Computed values

Al4P3As (I-42m), +2.4% uniaxial strain along [001], other dimensions held
functional: GGA-PBEsol
calculated band-gap energy: 1.24 eV